Calculated properties

Crystal  Symmetry  Case  Functional  Remark  Energy of substitution [eV]
trigonal C₆NbTi₅  P3̄m1, no. 164  W_Ti (site 1 of 3), sublattice concentration 1/20  HSE06  doubtful: it includes the strain energy of another functional's geometry  1.48
pyrochlore calcium pyrotantalate  -  Si_O (next to 4 Ca), sublattice concentration 1/28  r2SCAN  -  10.60